Simulation summary

At the r2SCAN+rVV10 level, Ba$_{4}$OSe$_{3}$ (Pmm2) shows an energy spacing of the two uppermost valence bands of 0.02 eV.

According to r2SCAN, InSrNaF$_{6}$ (P$\bar{3}$1c) has an energy spacing of the two uppermost valence bands of 0.00 eV.